Calculations on one NH3 molecule in borosilicate glass with a 4:15 molar ratio of boron to silicon (model composition Si30B8O72) (at one cell's bottleneck, in a ring of 7 Si and 7 O atoms, centred 1.27 Å from the nearest atom of the undisturbed glass, closest contact H to O 1.86 Å, at the transition state) with r2SCAN+rVV10 (remark: the glass is a bond-switching model; a lower path may be missing) yield a 7th highest harmonic eigenfrequency of the guest with the glass immobilised of 900 cm^-1, a 8th highest harmonic eigenfrequency of the guest with the glass immobilised of 770 cm^-1, a 9th highest harmonic eigenfrequency of the guest with the glass immobilised of 530 cm^-1, a 10th highest harmonic eigenfrequency of the guest with the glass immobilised of 390 cm^-1 and a 11th highest harmonic eigenfrequency of the guest with the glass immobilised of 200 cm^-1. Calculations on one NO molecule in As2Se3 (amorphous) (TS geometry at one supercell's bottleneck, centred 2.6 Å from the nearest atom of the empty host, with a closest N–As contact of 2.49 Å) with r2SCAN+rVV10 (remark: a learned potential made the glass; the search can miss sites where the gas takes an electron or reacts; the gas only turns or shifts at the saddle; the barrier is only a lower bound for its path) yield an ω_harm of the guest (highest mode, fixed host) of 1730 cm^-1, a 2nd highest harmonic frequency from the guest-only partial Hessian of 330 cm^-1, an ω_harm of the guest (3rd highest mode, fixed host) of 200 cm^-1, a 4th highest harmonic eigenfrequency of the guest with the glass immobilised of 160 cm^-1 and a 5th highest harmonic eigenfrequency of the guest with the glass immobilised of 150 cm^-1. Calculations on one H2O molecule in amorphous TiSi2O6 (at one cell's bottleneck, in a ring of 4 Ti, 5 Si and 9 O atoms, centred 1.92 Å from the nearest atom of the undisturbed glass, closest contact H to O 2.21 Å, at the transition state) with r2SCAN+rVV10 (remark: a learned potential made the glass; a lower path may be missing) yield an ω_harm of the guest (highest mode, fixed host) of 3800 cm^-1, a 2nd highest harmonic frequency from the guest-only partial Hessian of 3670 cm^-1, an ω_harm of the guest (3rd highest mode, fixed host) of 1620 cm^-1, a 4th highest harmonic eigenfrequency of the guest with the glass immobilised of 630 cm^-1, a 5th highest harmonic eigenfrequency of the guest with the glass immobilised of 470 cm^-1 and a 6th highest harmonic eigenfrequency of the guest with the glass immobilised of 360 cm^-1. With r2SCAN+rVV10, we obtain for one Ar atom in GeO2 (amorphous) (at one cell's bottleneck, in a ring of 11 Ge and 11 O atoms, centred 1.79 Å from the nearest atom of the undisturbed glass, closest contact Ar to O 2.65 Å, at the transition state) (remark: a learned potential made the glass) an ω_harm of the guest (highest mode, fixed host) of 220 cm^-1 and a 2nd highest harmonic frequency from the guest-only partial Hessian of 170 cm^-1. Calculations on one H2O molecule in Nb2O5 (amorphous) (TS geometry at one supercell's bottleneck, centred 1.93 Å from the nearest atom of the empty host, with a closest H–O contact of 1.69 Å) with r2SCAN+rVV10 (remark: a learned potential made the glass; for the intact gas, which may also react with the glass) yield an ω_harm of the guest (highest mode, fixed host) of 3720 cm^-1, a 2nd highest harmonic frequency from the guest-only partial Hessian of 3420 cm^-1, an ω_harm of the guest (3rd highest mode, fixed host) of 1610 cm^-1, a 4th highest harmonic eigenfrequency of the guest with the glass immobilised of 740 cm^-1, a 5th highest harmonic eigenfrequency of the guest with the glass immobilised of 600 cm^-1 and a 6th highest harmonic eigenfrequency of the guest with the glass immobilised of 450 cm^-1. Calculations on one H2 molecule in ZrSiO4 (amorphous) (static structure, most stable location in one simulation box, center-to-nearest-atom distance in undisturbed glass: 2.81 Å, shortest contact: H···O 2.61 Å) with r2SCAN+rVV10 (remark: a learned potential made the glass) yield an ω_harm of the guest (highest mode, fixed host) of 4350 cm^-1, a 2nd highest harmonic frequency from the guest-only partial Hessian of 340 cm^-1, an ω_harm of the guest (3rd highest mode, fixed host) of 270 cm^-1, a 4th highest harmonic eigenfrequency of the guest with the glass immobilised of 230 cm^-1, a 5th highest harmonic eigenfrequency of the guest with the glass immobilised of 200 cm^-1 and a 6th highest harmonic eigenfrequency of the guest with the glass immobilised of 140 cm^-1. With r2SCAN+rVV10, we obtain for one triplet O2 molecule in amorphous GeS2 (at one cell's bottleneck, centred 2.42 Å from the nearest atom of the undisturbed glass, closest contact O to S 2.94 Å, at the transition state) (remark: a learned potential made the glass; the search can miss sites where the gas takes an electron or reacts; the top is approximate, as no saddle converged) an ω_harm of the guest (highest mode, fixed host) of 1600 cm^-1, a 2nd highest harmonic frequency from the guest-only partial Hessian of 190 cm^-1, an ω_harm of the guest (3rd highest mode, fixed host) of 160 cm^-1, a 4th highest harmonic eigenfrequency of the guest with the glass immobilised of 100 cm^-1 and a 5th highest harmonic eigenfrequency of the guest with the glass immobilised of 70 cm^-1. Calculations on one CO2 molecule in amorphous GeSe2 (at one cell's lowest site, centred 1.73 Å from the nearest atom of the undisturbed glass, closest contact O to Se 3.04 Å, at rest) with r2SCAN+rVV10 (remark: a learned potential made the glass; counted from a lower form of the glass) yield an ω_harm of the guest (highest mode, fixed host) of 2390 cm^-1, a 2nd highest harmonic frequency from the guest-only partial Hessian of 1350 cm^-1, an ω_harm of the guest (3rd highest mode, fixed host) of 630 cm^-1, a 4th highest harmonic eigenfrequency of the guest with the glass immobilised of 600 cm^-1, a 5th highest harmonic eigenfrequency of the guest with the glass immobilised of 130 cm^-1 and a 6th highest harmonic eigenfrequency of the guest with the glass immobilised of 100 cm^-1.